Compound & Space group & Method & Theoretical smallest direct gap [eV] & Hole mass (harmonic mean over directions) [m_e] \\
\hline
zinc cadmium tin oxide Zn$_{2}$CdSnO$_{4}$ & Imm2, no. 44 & HSE06 & 2.032 & 0.397 \\